tetragonal TiSrO3 (I4/mcm, #140), Mg–vacancy complex (Mg_Ti–V_O), charge +1, spin 1/2, on the O site with 4 Sr and 2 Ti at a mean 2.49 Å, about C1 symmetry, nucleus: Ti with 5 O at 1.76 to 1.95 Å, 1.94 Å from the atom with the most spin by r2SCAN on HSE06 geometries (remark: this charge is never the stable one; some of the distortion may be the host's own) → CQ(⁴⁷Ti) 44.8 MHz, Voronoi spin population of the atom -0.035 electrons